Within r²SCAN+rVV10, a 4-atom Pt cluster on the bare α-Al2O3(0001) surface (lowest heaped or upright form) is found to have a shortest Pt-Pt distance within the cluster of 2.39 Å, a shortest distance to a surface O atom of 2.11 Å, a net Bader charge on the cluster of -0.52 e, a net Hirshfeld spin moment on the cluster of 1.7 μB and an adhesion energy against the free cluster frozen in this shape (positive if bound) of 5.70 eV. Within r²SCAN+rVV10, a 6-atom Pt cluster on bare WC(0001), ending in W (lowest heaped or upright form) is found to have a shortest Pt-Pt distance within the cluster of 2.59 Å, a shortest distance to a surface W atom of 2.57 Å, a net Bader charge on the cluster of -3.49 e, a net Hirshfeld spin moment on the cluster of 0.0 μB and an adhesion energy against the free cluster frozen in this shape (positive if bound) of 23.17 eV. Within r²SCAN+rVV10, a 6-atom Pt cluster on monolayer WS2 (lowest flat-lying form) is found to have a shortest Pt-Pt distance within the cluster of 2.54 Å, a shortest distance to a surface S atom of 2.21 Å, a net Bader charge on the cluster of -0.07 e, a net Hirshfeld spin moment on the cluster of 1.4 μB and an adhesion energy against the free cluster frozen in this shape (positive if bound) of 4.15 eV. Within r²SCAN+rVV10, Pt_3/F-TiN(111) (full F layer on the next N sites) (lowest form found, including any reaction with the surface) (remark: may include a change of the surface itself; it reacts with the surface, and a lower structure may well be missing; an idealized termination) is found to have a shortest Pt-Pt distance within the cluster of 2.65 Å, a shortest distance to a surface Ti atom of 2.24 Å, a net Bader charge on the cluster of -2.42 e, a net Hirshfeld spin moment on the cluster of 0.1 μB and an adhesion energy against the free cluster frozen in this shape (positive if bound) of 6.74 eV. Within GGA-PBEsol, a 3-atom platinum nucleus on clean θ-TaN(0001) (Ta-terminated) (lowest flat-lying form) is found to have a shortest Pt-Pt distance within the cluster of 2.87 Å, a shortest distance to a surface Ta atom of 2.53 Å, a net Bader charge on the cluster of -2.52 e, a net Hirshfeld spin moment on the cluster of 0.0 μB and an adhesion energy against the free cluster frozen in this shape (positive if bound) of 18.22 eV.